* C3MoTi2 (Pnma), (001) face, top layer half a plane of Ti2C2, then Mo: r²SCAN surface energy 2.45 J/m²